First-principles data

1. (-111)-oriented monoclinic HfO2 after surface hydroxylation (2.3 × 10¹⁴ terminal and 2.3 × 10¹⁴ bridging OH groups/cm²), surface Hf atom (bonded to 6 O, and to Cl of the adsorbate; 1.8 Å below the adsorbate-free surface's top heavy atom; one of 3 alike) beside reacted HfCl4 (split into Cl3Hf (on Hf and O) and Cl (on Hf)), coverage 0.76 per nm²: PBEsol ΔSCF on r2SCAN+rVV10 geometries (remark: its lab check passed, but had no case like this; other products may be lower; less sure for a transition metal in a compound) ΔBE(Hf 4f7/2) vs. the substrate peak 0.08 eV
2. (101)-oriented α-cristobalite SiO2 with a single-silanol surface concentration of 4.9 × 10¹⁴ cm⁻², Hf atom (in C7H11HfO2; bonded to 2 O and 5 C, and to O of the surface) of the adsorbed product of the step O-Hf(MeCp)2(OMe)* + H2O → O-Hf(MeCp)(OH)(OMe)* + MeCpH (earlier: Hf(MeCp)2Me(OMe) binds at O-H and loses Me as CH4), coverage 0.61 per nm²: r2SCAN ΔSCF on r2SCAN+rVV10 geometries (remark: not checked against measurements; the product may have lower forms; less sure for a transition metal in a compound) core-level Hf 4f7/2 binding-energy shift (relative to Hf bonded to O and 11 C in gaseous Hf(MeCp)2Me(OMe)) 1.31 eV, initial-state part of the Hf 4f7/2 shift (relative to Hf bonded to O and 11 C in gaseous Hf(MeCp)2Me(OMe)) 1.39 eV, final-state (screening) part of the Hf 4f7/2 shift (relative to Hf bonded to O and 11 C in gaseous Hf(MeCp)2Me(OMe)) -0.08 eV